Simulation summary

Crystal  System  Method  Remark  log10(kf/s⁻¹) at 400 °C starting from the adsorbed pre-reaction complex
hydroxylated α-cristobalite SiO₂(101) (single silanols, 4.9 OH/nm²)  reaction O-GaEt(OH)* + H2O → O-Ga(OH)2* + C2H6 (co-reactant's ligand exchange; following O-H* + GaEt3 → O-GaEt2* + C2H6 and then O-GaEt2* + H2O → O-GaEt(OH)* + C2H6; the grafted Ga is bonded to one O and one OH of the surface), simulation cell of area 1.63 nm²  transition-state theory on HSE06-D3(BJ)//r²SCAN+rVV10 with a CCSD(T) cluster correction  r2SCAN+rVV10 missed its lab check on barriers; a higher saddle may lie on the way  -1.2